{"compound": "orthorhombic Ir2CaB2", "space_group": "Fddd", "method": "HSE06", "calculated bandgap [eV]": 0.00}
{"compound": "B2 RuV (110)", "space_group": "Pm-3m", "system": "4.2 Å film", "method": "SOGGA", "work function φ [eV]": 4.67}
{"compound": "monoclinic ordered Tl2Zn0.5Hg0.5SnS4", "space_group": "P2", "method": "PET-OMat-S (machine-learned potential)", "ω_max(Γ) of the simulation cell [cm-1]": 326.2, "alloy formation enthalpy from the C2 parent compounds Tl2HgSnS4 and Tl2ZnSnS4 [meV atom⁻¹]": 7.387}
{"compound": "monoclinic RbCsH2Br3Cl", "space_group": "C2", "method": "HSE06", "formation energy from the elements [eV atom⁻¹]": -1.21}
{"compound": "trigonal InSiS3", "space_group": "P-31m", "system": "Sb on the Si site, 1 in 6", "method": "CAM-B3LYP", "calculated E_gap (HOMO-LUMO) [eV]": 2.846, "net spin magnetic moment per cell [μ_B]": 1, "max. atomic spin moment m_s [μ_B]": 0.177}
{"compound": "monoclinic ordered Sc4Pt2CuZn0.5Cd0.5", "space_group": "P2/m", "method": "HSE06", "density of electronic states g(E) within roughly 0.4 eV on either side of the Fermi level [states/eV per atom]": 0.466, "alloy formation enthalpy from the R-3m parent compounds Sc4Pt2CuZn and Sc4Pt2CuCd [meV atom⁻¹]": 0.868}
{"compound": "orthorhombic Ni5V", "space_group": "Cmmm", "method": "r2SCAN+rVV10", "density of electronic states g(E) within roughly 0.4 eV on either side of the Fermi level [states/eV per atom]": 1.083}
{"compound": "tetragonal Al5Ni2RhRu2", "space_group": "P4mm", "method": "r²SCAN", "density of electronic states g(E) within roughly 0.4 eV on either side of the Fermi level [states/eV per atom]": 0.425}
{"compound": "monoclinic La4N2O3", "space_group": "C2/m", "method": "r²SCAN", "formation energy from the elements [eV atom⁻¹]": -2.63}
{"compound": "trigonal Al5InP3As3", "space_group": "P3m1", "system": "neutral antisite P on the As sublattice (site 1 of 3), 36-atom cell, from the pure elements", "method": "optB86b-vdW", "remark": "doubtful: it includes the strain energy of another functional's geometry", "ΔE_f [eV]": -0.33}
{"compound": "monoclinic GaNi4Ta (100)", "space_group": "C2/m", "system": "8.5 Å film", "method": "LDA", "work function φ [eV]": 4.98}
{"compound": "RuSeTe", "space_group": "P213", "system": "neutral Ru-on-Te antisite, 24-atom cell, from the pure elements", "method": "PBEsol", "ΔE_f [eV]": 3.68}